Simulation summary

Q: What does ωB97M-V with measured sublimation enthalpies give for the reaction MoCp2Cl2(g) + 2/3 BH3(g) → Mo(s) + 2 CpH(g) + 2/3 BCl3(g) (remark: this method missed its lab check)?
A: The reaction enthalpy at 298 K is -1.08 eV.

Task: estimate the r²SCAN result for the O interstitial at SiO2/polar Al0.25Ga0.75N interfaces (0.3 Å into the amorphous SiO2 from interface 2, the N face, (000-1), of Al0.25Ga0.75N against SiO2, bonded to 1 Ga + 1 O + 1 Si at charge +2, bonded to 1 Ga + 1 Si at charge -2, Fermi level at the VBM of Al0.25Ga0.75N, against O2 molecules) (remark: one site in one model; its depth differs with its charge; not checked against measurements).
Answer: formation energy (charge -1) 2.81 eV

Q: What does PBEsol on HSE06 geometries give for an O vacancy (charge -2; 0.4 Å into the amorphous SiO2 from the interface; nearest its centre are Si at 1.3 Å, Si at 1.4 Å and O at 2.2 Å) in a stack of SiO2/Si3N4 (remark: atoms' shifts narrowly missed their lab check; one small model of the interface; the carrier is trapped on other atoms nearby)?
A: The initial-state O 1s binding-energy shift caused by the defect (one atom 2.7 Å from the defect's centre) is -1.19 eV, the initial-state N 1s binding-energy shift caused by the defect (one atom 2.8 Å from the defect's centre) is -2.31 eV, the initial-state O 1s binding-energy shift caused by the defect (one atom 2.9 Å from the defect's centre) is -0.74 eV, the initial-state Si 2p binding-energy shift caused by the defect (one atom 3.1 Å from the defect's centre) is -2.92 eV, the initial-state Si 2p binding-energy shift caused by the defect (one atom 3.4 Å from the defect's centre) is -0.91 eV and the initial-state Si 2p binding-energy shift caused by the defect (one atom 3.6 Å from the defect's centre) is -1.16 eV.

Task: estimate the DD-RSH-CAM result for a substitutional Nb impurity at the Al site (Nb_Al) in luzonite Ga3AlAs4 (No. 215) (alloy with ordered site occupancies).
Answer: lowest stable charge 0.00 e